DFT-LDA gives monoclinic ZrPt2SSe5 (No. 8) a calculated band gap of 0.5 eV.

r2SCAN meta-GGA gives orthorhombic ZrAuSb (No. 62) a density of 10.54 g/cm^3, a mean nearest-neighbour distance of 2.841 Å, a unit-cell parameter a of 6.773 Å, a b-axis length of 4.063 Å, a unit-cell edge length c of 9.383 Å and a ⟨d⟩ from the Sb site to its 10 NNs of 3.079 Å.

r2SCAN meta-GGA predicts that tetragonal SrCaZr2O6 (No. 121) has a volume of 14 Å3/atom.

rev-vdW-DF2 gives trigonal NbW3S7Se (No. 156) a volume of 19 Å3/atom.

r2SCAN meta-GGA gives cubic KReF6 (No. 225) (+3% axial strain in the [110] direction) a net magnetic moment μ of 0.2 μB per atom.

r2SCAN meta-GGA gives rhombohedral Ra4SrTe5 (No. 166) an electron effective mass m* of 0.39 mₑ.

HSE06+D3(BJ) predicts that orthorhombic SbCl3 (No. 40) has a calculated band gap of 3.9 eV.

GAM predicts that cubic AgBC4N4 (No. 215) (biaxially strained by -1.6% in the (001) plane) has an energy at which optical absorption first reaches 10 per micrometre of 4.708 eV, a reflectivity at 589 nm of 6.297 %, a RI at 589 nm of 1.670, a k at 589 nm of 0.000, a RI at 193 nm of 2.009 and a k at 193 nm of 0.015.

r2SCAN meta-GGA gives AgGaClBr3 (P1) a bulk modulus of 8 GPa.

BLYP predicts that tetragonal Pd2Pt3Ni2 (No. 107) has a mean density of states in a window of roughly ±0.2 eV centred on EF of 1.612 states/eV per atom, a spin polarisation of the electronic states near the Fermi level of -18.87 % and a max. atomic spin moment ms of 0.666 Bohr magnetons.

r2SCAN meta-GGA predicts that tetragonal AgZnNbO4 (No. 82) (biaxially strained by -1.5% in the (001) plane) has an energy difference ΔE with respect to the unstrained lattice of 0.866 meV atom⁻¹ and a mean biaxial stress (tension positive) of -0.473 GPa.

rev-vdW-DF2 predicts that MnS6F2 (C2/m) has a volume of 19 Å3/atom.

r2SCAN+D3(BJ) predicts that rhombohedral Ge2S3H2 (No. 148) (biaxially strained by +1.5% in the (0001) plane) has a volume of 21 Å3/atom.

GAM predicts that orthorhombic Sc5Bi4Se (No. 71) has a mean density of states in a window of roughly ±0.2 eV centred on EF of 0.379 states/eV per atom.

DFT-LDA predicts that cubic ZrCo2In (No. 225) has a mean density of states in a window of roughly ±0.2 eV centred on EF of 0.855 states/eV per atom, a Fermi-surface average of vF of 2.473 10⁵ m/s, a spin polarisation of the electronic states near the Fermi level of 9.71 % and a max. atomic spin moment ms of 0.296 Bohr magnetons.

MACE-MPA-0 (machine-learned potential) predicts that tetragonal Pb2SnHf3O9 (No. 123) has a formation enthalpy of -2.7 eV/atom.